Q: What does SevenNet-l3i5+D3(BJ) (machine-learned potential) give for In₄TeSeS₂ (space group Cm) (remark: without LO-TO splitting)?
A: The top optical phonon is 268 cm⁻¹.

Q: What does PET-OMAD-S (machine-learned potential) give for Ti₂AuCu (space group P4mm) (remark: without LO-TO splitting)?
A: The top optical phonon is 294 cm⁻¹.

Task: estimate the GGA-PBEsol result for FePt2Ni (space group Pmmm) (remark: without LO-TO splitting).
Answer: top optical phonon 240 cm⁻¹

Q: What does PET-MAD-S 1.6+D3(BJ) (machine-learned potential) give for W₂MoS₄Se₂ (space group Cm) (remark: without LO-TO splitting)?
A: The top optical phonon is 422 cm⁻¹.

Q: What does PET-OMat-S (machine-learned potential) give for Ti₃NbN₄ (space group R-3m) (remark: without LO-TO splitting)?
A: The top optical phonon is 564 cm⁻¹.

Q: What does GGA-PBEsol give for Ga₅P₂As₂Sb (space group Cm) (remark: without LO-TO splitting)?
A: The top optical phonon is 354 cm⁻¹.

Q: What does PET-MAD-S 1.6 (machine-learned potential) give for Th₂Ag (space group I4/mcm) (remark: without LO-TO splitting)?
A: The top optical phonon is 167 cm⁻¹.

Q: What does GGA-PBE give for Pt2GeSi (space group Pmc21) (remark: without LO-TO splitting)?
A: The top optical phonon is 371 cm⁻¹.

Task: estimate the PET-OMat-S (machine-learned potential) result for In₂GaPAs₂ (space group P3m1) (remark: without LO-TO splitting).
Answer: top optical phonon 304 cm⁻¹

Q: What does GGA-PBE give for HfZrNi₂Sn₂ (space group R3m) (remark: without LO-TO splitting)?
A: The top optical phonon is 223 cm⁻¹.

Q: What does MACE-MPA-0 (machine-learned potential) give for CoCu (space group C2/m) (remark: without LO-TO splitting)?
A: The top optical phonon is 251 cm⁻¹.

Task: estimate the MEAM (force field) result for MnFeNi (space group I4mm) (remark: not the ground state; without LO-TO splitting).
Answer: top optical phonon 245 cm⁻¹

Q: What does GGA-PBE give for Al2NP (space group R3m) (remark: without LO-TO splitting)?
A: The top optical phonon is 632 cm⁻¹.

Task: estimate the EAM (force field) result for PtCuAl3 (space group P3m1) (remark: doubtful: it relaxed to a cell whose proportions differ from the given one's by over 8%; without LO-TO splitting).
Answer: top optical phonon 332 cm⁻¹

Q: What does GGA-PBE give for InGaAlP₃ (space group P3m1) (remark: without LO-TO splitting)?
A: The top optical phonon is 426 cm⁻¹.

Task: estimate the r²SCAN+D3(BJ) result for WMoSSe₃ (space group Pmn2₁) (remark: without LO-TO splitting).
Answer: top optical phonon 405 cm⁻¹